First-principles data

| Crystal | Symmetry | System | Method | Result |
|---|---|---|---|---|
| CoNiO3 | P-1 | - | HSE06 | theoretical Eg 1.95 eV |
| Ti4CSb2P | P-3m1 | 121Sb Mössbauer spectroscopy | r2SCAN | Sb IS vs. InSb 0.51 mm/s; quadrupole coupling eQV_zz at the Sb site 8.44 mm/s; electric field gradient Vzz at Sb -19.3 ×10²¹ V/m²; asymmetry parameter of the electric field gradient at Sb 0.00 |
| Gd5Mo2O12 | P1 | - | r²SCAN+U | Pugh's ratio B/G 2.40; compressional wave velocity 5.66 km s⁻¹; S-wave velocity VS 2.93 km s⁻¹; average elastic wave velocity vm 3.27 km s⁻¹; ΘD 407 K; lower limit of lattice thermal conductivity 1.1 W/(m K) |
| Al5RhHf | P4/mmm | - | r2SCAN | interband ε2 at 0.5 eV 13; interband ε2 at 0.75 eV 20; interband ε2 at 1 eV 19; interband ε2 at 1.25 eV 17; interband ε2 at 1.5 eV 16; interband ε2 at 2 eV 20 |
| NbCuSi | Pnma | - | r2SCAN | interband ε2 at 3 eV 15; interband ε2 at 5 eV 12 |
| Sm-type Gd | - | - | r2SCAN | interband ε2 at 3 eV 11; interband ε2 at 5 eV 4.4 |
| RbAgZrSeS2 | P21/m | - | r²SCAN+rVV10 shifted to the HSE06 gap | refractive index at 589 nm in a direction 16° from the a axis 2.61; refractive index at 589 nm for light polarized along b 3.03; refractive index at 37° from [001] at a wavelength of 589 nm 3.11 |
| Mg2GdEu | P4/mmm | - | r2SCAN | interband ε2 at 0.5 eV 54; interband ε2 at 0.75 eV 32; interband ε2 at 1 eV 24; interband ε2 at 1.25 eV 21; interband ε2 at 1.5 eV 18; interband ε2 at 2 eV 12 |
| AlBa2LiSi2 | Ibam | - | r2SCAN | real part of the dielectric function at 633 nm 14; ε″(633 nm) 16 |
| Au4LaSi2 | Cmmm | - | r2SCAN | Bader partial charge averaged over La sites 1.67 e; Bader partial charge averaged over Au sites -0.61 e; Bader partial charge averaged over Si sites 0.38 e |
| Sc3LaSe6 | P21/m | - | HSE06 | theoretical minimum direct band gap 1.05 eV; theoretical band gap with SOC 1.00 eV |
| BaPt6Ga12 | R-3m | - | r2SCAN | interband ε2 at 0.5 eV 56; interband ε2 at 0.75 eV 40; interband ε2 at 1 eV 40; interband ε2 at 1.25 eV 42; interband ε2 at 1.5 eV 40; interband ε2 at 2 eV 28 |